Simulation summary

Crystal  System  Theory  Remark  Core-level F 1s binding energy (from the vacuum level of the adsorbate-free surface, calibrated to one measured line) [eV]
a-HfO2 (6.7 F/nm²)  F atom (bonded to Mo; one of 3 alike) of intact adsorbed MoF6, coverage = 0.84/nm2  PBEsol ΔSCF on r²SCAN+rVV10 geometries  its lab check passed, but had no case like this; one small patch, and a learned potential made the glass; the surface is metastable, as it has a lower form; a bond of the surface opens; less sure, as electrons probably drifted into a level that the hole pulls down  690.60